At the HSE06 level, Sr2EuAl (P4mm) shows a transverse speed of sound in a polycrystal of 1.926 km/s and an elastic Debye temperature of 182.3 K. At the PBEsol level, AlScIn2N4 (P2/m) shows a transverse speed of sound in a polycrystal of 4.216 km/s and an elastic Debye temperature of 623.1 K.